Formula	Space group	Theory	Result
RbAmS<sub>4</sub>	P4/nbm, tetragonal	r2SCAN+rVV10	nearest-neighbour S–S distance 2.09 Å; Am–S nearest-neighbor distance 2.90 Å; Rb–S nearest-neighbor distance 3.41 Å
Sc<sub>2</sub>Pt	P-62m, hexagonal	r²SCAN	average atomic basin volume of scandium from Bader analysis 12.1 Å3; average atomic basin volume of platinum from Bader analysis 37.1 Å3